Zn5Te4S (space group Imm2) | HSEsol | calculated band-gap energy 1.87 eV
Mg10(CN2)9BrCl (space group P2/m) | HSE06 hybrid DFT | calculated band-gap energy 3.88 eV
LiSc2Ti2N5 (space group P41) | HSE06 hybrid DFT | calculated band-gap energy 1.73 eV
Ca12Be17O29 (space group F-43m) | HSE06 hybrid DFT | calculated band-gap energy 5.06 eV